According to harmonic transition-state theory on optB88-vdW//rev-vdW-DF2, MoO2Cl2* → MoO2Cl* + Cl* on Mo(111) (remark: the same calculation in rev-vdW-DF2 missed its lab check on barriers; the barrier may be too low, as DFT didn't follow the whole path; it probably has a faster way to split) has a log10(k1/s⁻¹), forward step, T = 200 °C of 12.2, a log10(k1/s⁻¹), forward step, T = 300 °C of 12.3, a log10(k1/s⁻¹), forward step, T = 400 °C of 12.4, a log10 of the reverse reaction rate per site in s⁻¹ at unit coverages and 300 °C of 5.8 and a log10 of the reactive sticking coefficient at 300 °C of 0.0.